Computed values

Q: What does PBEsol on rescaled r²SCAN geometries give for interstitial F in Ti5Si3 in P63/mcm (under 1 bar each of HF and H2, if no compound forms) (remark: not checked against measurements; beyond the dilute limit, so only a formal value)?
A: The log10 of the solubility in F atoms per host atom (100 °C) is 11.0, the log10 of the solubility in F atoms per host atom (400 °C) is 3.8 and the log10 of the solubility in F atoms per host atom (800 °C) is 0.6.